Calculated properties

uncovered (111) face of gold, Mo atom (in ClMoO2; bonded to 2 O and Cl, and to 3 Au of the surface) of the adsorbed product of the step MoO2Cl2 → MoO2Cl* + Cl*, coverage 0.86 per nm² / r2SCAN+rVV10 (remark: the real surface's full reconstruction is left out; the product may have lower forms) / internuclear distance of the molybdenum-oxygen bond 1.69 Å / internuclear distance of the molybdenum-chlorine bond 2.26 Å / shortest adsorbate–surface Mo–Au distance 2.74 Å / largest Mo(adsorbate)–Au(surface) bond distance 2.96 Å / Δz above the uppermost heavy atom of the adsorbate-free surface 2.4 Å
Mo(110)-(2×1) with 0.5 ML of O in threefold hollow sites, surface Mo atom (bonded to O and 10 Mo, and to C of the adsorbate; 1.1 Å below the adsorbate-free surface's top heavy atom) beside intact adsorbed tricarbonyl(1,3-cyclohexadiene)ruthenium, coverage 0.89 per nm² / r2SCAN+rVV10 (remark: a bond of the surface opens) / internuclear distance of the molybdenum-oxygen bond 2.08 Å / length of the shortest molybdenum–molybdenum bond 2.60 Å / Mo-Mo bond length (max) 3.22 Å / Mo–C bond length to the adsorbate 2.13 Å